Simulation summary

Within GGA-PBEsol, the Ga2 La3 Ni4 (010) surface (space group C2/m, #12) (8.4 Å film) is found to have a density of states within about 0.2 eV of the Fermi energy of 0.832 states/eV per atom. Within LDA, a (101) surface slab of Co2 Mo1 Ti3 (about 9 Å thick ({310} on the underlying cubic axes), with Ir for the outermost Co) is found to have a magnetic moment per atom of 0.00 μB/atom.